| compound | symmetry | method | remark | (ρ₀λ)_a, constant mean free path [×10⁻¹⁶ Ω m²] | (ρ₀λ)_b, constant mean free path [×10⁻¹⁶ Ω m²] | resistivity–mean free path product for transport along c, constant-λ approximation [×10⁻¹⁶ Ω m²] | product of bulk resistivity and electron mean free path, averaged over current directions, with constant mean free path [×10⁻¹⁶ Ω m²] |
|---|---|---|---|---|---|---|---|
| YCoSi2 | Cmcm | PBEsol | not checked against measurements | 11.0 | 31.2 | 8.41 | 12.4 |